Calculated properties

| Formula | Symmetry | Functional | Shear modulus (Hill average) [GPa] | Young's modulus (Hill average) [GPa] | Elastic constant C11 [GPa] | Elastic constant C12 [GPa] | Elastic constant C13 [GPa] | Elastic constant C33 [GPa] |
|---|---|---|---|---|---|---|---|---|
| Sr2MgPd4Sb3 | P-4m2 | PET-MAD-S 1.6 (machine-learned potential) | 24.91 | 67.42 | 118.0 | 35.91 | 68.91 | 114.7 |